Calculated properties

According to HISS, Si on Ga's site with added H near the interface of amorphous Al2O3 on β-Ga2O3(-201) (2.3 Å into the β-Ga2O3 from interface 1) (remark: one site in one model; shallow levels aren't counted; its depth differs with its charge) has a stable charge across the gap of β-Ga2O3 of 2 e.